Compound & Symmetry & Case & Functional & Remark & Result \\
\hline
cubic Si (elemental silicon) & Fd-3m & (100) cleavage with Sb replacing Si atoms at the fracture plane, 1.69 Sb per nm² or 1 per 4 primitive cells of the plane, neutral cell, cut between atomic planes 1.36 Å apart & r²SCAN & - & unrelaxed separation energy at an opening displacement of 0.25 Å 0.257 J/m2; unrelaxed separation energy at an opening displacement of 0.45 Å 0.749 J/m2; unrelaxed separation energy at an opening displacement of 0.57 Å 1.115 J/m2; unrelaxed separation energy at an opening displacement of 0.65 Å 1.364 J/m2; unrelaxed separation energy at an opening displacement of 0.9 Å 2.059 J/m2; unrelaxed separation energy at an opening displacement of 1.4 Å 3.035 J/m2 \\
TiB2 & P6/mmm & cleavage on the (10-10) plane, AlB2-type structure, cut between atomic planes 0.87 Å apart, with B outermost on one side and Ti on the other & r²SCAN & r2SCAN probably overstates the clean faces' magnetism & unrelaxed separation energy at an opening displacement of 0.15 Å 0.319 J/m2; unrelaxed separation energy at an opening displacement of 0.3 Å 1.067 J/m2; unrelaxed separation energy at an opening displacement of 0.45 Å 2.016 J/m2; unrelaxed separation energy at an opening displacement of 0.53 Å 2.553 J/m2; unrelaxed separation energy at an opening displacement of 0.6 Å 3.024 J/m2; unrelaxed separation energy at an opening displacement of 0.8 Å 4.308 J/m2 \\
RuO2 & P42/mnm & cleavage on the (100) plane, rutile-type structure, cut between atomic planes 0.50 Å apart, with O outermost on both sides & r²SCAN & alternating moments, which are left out, would lower it & unrelaxed separation energy at an opening displacement of 1.4 Å 3.636 J/m2; unrelaxed separation energy at an opening displacement of 1.9 Å 4.058 J/m2; unrelaxed separation energy at an opening displacement of 2.6 Å 4.277 J/m2; unrelaxed separation energy at an opening displacement of 3.6 Å 4.360 J/m2; unrelaxed cleavage energy at full separation 4.373 J/m2 \\
cubic ZrN (zirconium(III) nitride) & Fm-3m & cleavage fracture on (111) planes, cut between atomic planes 1.32 Å apart, with N outermost on one side and Zr on the other & r²SCAN & r2SCAN probably overstates the clean faces' magnetism & unrelaxed separation energy at an opening displacement of 0.15 Å 0.181 J/m2; unrelaxed separation energy at an opening displacement of 0.3 Å 0.650 J/m2; unrelaxed separation energy at an opening displacement of 0.45 Å 1.307 J/m2; unrelaxed separation energy at an opening displacement of 0.6 Å 2.071 J/m2; unrelaxed separation energy at an opening displacement of 0.75 Å 2.881 J/m2; unrelaxed separation energy at an opening displacement of 0.8 Å 3.154 J/m2 \\